First-principles data

compound; space group; case; functional; surface energy [J/m2]
La2NSeF; C2/m; (010) surface, 8.1 Å film; PBEsol; 0.8
(112̄0) Zn₂BaSb₂ surface; P3̄m1, No. 164; 9.1 Å thick film; r²SCAN; 0.4